Calculated properties

Formula	Space group	System	Functional	Remark	Result
MnTiVSe4	P1, no. 1	Hf_Ti center, site fraction 1/4	r2SCAN+rVV10	doubtful: it includes the strain energy of another functional's geometry	substitution energy -0.5 eV
Y6AuAg5	P2/m, no. 10	-	r²SCAN	-	lattice constant a 5.115 Å; lattice constant b 7.231 Å; lattice constant c 8.072 Å
InGaAlP3	P2_1, no. 4	Tl_In center, site fraction 1/8	evGW@r2SCAN	-	theoretical widest gap near the Fermi level 2.171 eV; theoretical gap between filled and empty levels 2.171 eV
HgB2C8N8	P-3m1, no. 164	two-dimensional crystal, 2-layer-thick film	LDA	-	cleavage energy 0.3 J/m²
BaBi5	Immm	(100) surface, 5.1 Å film	WC	-	work function 3.7 eV
MnC2O6	R-3, no. 148	two-dimensional crystal, 4-layer-thick film	rVV10	doubtful: the result may have an error that comes from the set-up or the analysis	hole mass (harmonic mean over directions) 1.531 m_e
LaAu4(001) slab	I4/mmm, no. 139	thickness t = 9.7 Å	r²SCAN	-	mean distance to the nearest neighbour 2.779 Å; distance between the film's outermost nuclei 7.317 Å; shortest distance between two atoms 2.689 Å
NbPt8(001) slab	I4/mmm, no. 139	thickness t = 7.8 Å	rMS-RPBEl	-	work function 5.1 eV